K2NiF4-type Ba2ZrO4, interstitial Co atom (Co_i) by DFT-r2SCAN -> binding energy of one added Co atom -3.93 eV, volume that one added Co atom takes up 10.7 Å³, change of the cell's net moment with one Co atom added 1 μB
InP, interstitial Co atom (Co_i) by r²SCAN+rVV10 (remark: may include the filling of a band) -> binding energy of one added Co atom -2.64 eV
wurtzite CdTe (P63mc), interstitial Co by r²SCAN+rVV10 (remark: may include the filling of a band) -> binding energy of one added Co atom -2.74 eV
Pt2Ga2Al (P-3m1), interstitial Co by DFT-r2SCAN -> binding energy of one added Co atom -0.54 eV, volume that one added Co atom takes up 1.9 Å³, change of the cell's net moment with one Co atom added 1.83 μB
orthorhombic HfTa2C2 (Immm), interstitial Co atom (Co_i) by DFT-r2SCAN -> binding energy of one added Co atom -2.55 eV, volume that one added Co atom takes up 9.7 Å³, change of the cell's net moment with one Co atom added 0.00 μB
MgAl6O10 (Cm), interstitial Co by DFT-r2SCAN (remark: may include the filling of a band) -> binding energy of one added Co atom -4.47 eV
Pd6B (C2/c), interstitial Co by DFT-r2SCAN -> binding energy of one added Co atom -2.36 eV, volume that one added Co atom takes up 18.9 Å³, change of the cell's net moment with one Co atom added 3.66 μB
cubic ScHf3N4 (Pm-3m), interstitial Co atom (Co_i) by DFT-r2SCAN -> binding energy of one added Co atom -6.31 eV, volume that one added Co atom takes up 15.7 Å³, change of the cell's net moment with one Co atom added 0.00 μB